Computed values

r2SCAN + spin-orbit coupling run on AuCr2Te4 in Fd-3m finished: spin magnetization = 0.35 T
DFT-r2SCAN run on ordered Ga₀.₁₈₇₅Al₀.₈₁₂₅ in Amm2, orthorhombic finished: ε_2^inter(0.5 eV) = 220, ε_2^inter(0.75 eV) = 68, ε_2^inter(1 eV) = 30, ε_2^inter(1.25 eV) = 24, ε_2^inter(1.5 eV) = 34, ε_2^inter(2 eV) = 27